DFT results

When Fe7Cr6 [R-3m] is calculated with PBEsol (remark: doubtful), the average volume per atom is 10.7 Å³/atom.
When CsLuCl2Br2 [R3m, rhombohedral] (at p = 1 GPa) is calculated with r2SCAN, the average volume per atom is 32.4 Å³/atom.